Simulation summary

| compound | case | theory | remark | scatter (1σ) of the core-level Ga 2p binding-energy shift (over 6 sites where that is Ga) [eV] |
|---|---|---|---|---|
| amorphous In-Ga-Zn oxide (In:Ga:Zn = 1:3:6) | nearest metal to an H on metal at an O vacancy holding two H (charge +2) | LAK ΔSCF on r2SCAN geometries | not checked against measurements; a learned potential made the glass; some sites aren't minima in HSE06; some sites include a lasting rearrangement of the glass | 0.21 |